Compound  Case  Method  Remark  Reaction energy per molecule relative to the uncoated surface and gas-phase molecules (negative = favorable) [eV]  Work function Φ of the uncoated substrate [eV]
Cu(111) (clean surface)  ordered monolayer of the alcohol C18H38O (R-OH → RO* + ½ H2, R = octadecyl), packing density 4.55 molecules/nm², 1 per supercell  BEEF-vdW on rev-vdW-DF2 geometries  not checked against measurements  -1.06  4.98